Simulation summary

the reaction Ru(dmpd)* → Ru* + dmpd* on Ru(10-15), dmpd: 2,4-dimethylpentadienyl
functional: rev-vdW-DF2
remark: an earlier saddle may be higher
Ru-C distance in the transition state (breaking bond): 2.69 Å
magnitude of the transition state's imaginary frequency (rigid slab): 36 cm-1
net Bader charge on the adsorbate in the transition state: -0.42 e
zero-point correction to the forward barrier: -0.02 eV